{"formula": "a-SiO2 with an OH site density of 4.1 sites/nm²", "case": "tricarbonyl(trimethylenemethane)ruthenium adsorbed on a full inhibitor layer of benzoic acid (bound by PhCOOH + OH* → C7H5O2* + H2O; 3.4 per nm²), less one molecule per cell,, 1.45 nm² supercell", "xc": "transition-state theory on rev-vdW-DF2//r2SCAN+rVV10", "remark": "not checked against measurements; one patch of a glass that a learned potential made; the slab has a lower form; with estimated vibrations", "Arrhenius activation energy for molecular desorption (250 °C) [eV]": 0.64, "common logarithm of k_des in s⁻¹ for the molecularly adsorbed species leaving intact at 150 °C": 9.9, "common logarithm of k_des in s⁻¹ for the molecularly adsorbed species leaving intact at 250 °C": 11.3, "common logarithm of k_des in s⁻¹ for the molecularly adsorbed species leaving intact at 350 °C": 12.3}
{"formula": "a-HfO2 with an OH site density of 6.7 sites/nm²", "case": "tetrakis(dimethylamido)hafnium adsorbed on a full inhibitor layer of (3-aminopropyl)triethoxysilane (bound by APTES + H* → SiC7H18NO2* + C2H6O; 1.7 per nm²), less one molecule per cell,, 1.19 nm² supercell", "xc": "transition-state theory on r2SCAN+rVV10", "remark": "not checked against measurements; one patch of a glass that a learned potential made; the reference layer relaxed to a lower form; with estimated vibrations", "Arrhenius activation energy for molecular desorption (250 °C) [eV]": 1.43, "log10 of the pre-exponential for desorption of the adsorbed molecule without reaction, in s⁻¹, at 250 °C": 22.3, "common logarithm of k_des in s⁻¹ for the molecularly adsorbed species leaving intact at 150 °C": 5.2, "common logarithm of k_des in s⁻¹ for the molecularly adsorbed species leaving intact at 250 °C": 8.5, "common logarithm of k_des in s⁻¹ for the molecularly adsorbed species leaving intact at 350 °C": 10.7}